DFT results

Formula & Symmetry & System & Theory & Result \\
\hline
KMgSbBr4Cl2 & C2 & - & DFT-r2SCAN & atomic volume 33.0 Å3/atom \\
trigonal Hf$_{2}$NiCu$_{3}$Ga$_{2}$(11$\bar{2}$0) surface & No. 156 & 4.1-Å-thick slab & DFT-r2SCAN & density of states N(E) averaged over approximately E$_{F}$ ± 0.2 eV 0.658 states/eV per atom \\